Computed values

Q: What does HSE06+D3 give for Cu$_2$ZnSiTe$_4$ (I-42m)?
A: The theoretical min. direct gap is 1.31 eV, the theoretical E$_g$ (with SOC) is 0.95 eV, the theoretical density is 5.95 g/cm³ and the energy above the lowest-energy combination of other phases is -6 meV per atom.
As measured, Cu2ZnSiTe4 (I-42m) has a band gap of 1.47 eV (tetragonal), a band gap of 1.47 eV (stannite, 300 K, direct) and a density of 5.77 g/cm³ (stannite, 300 K, X-ray).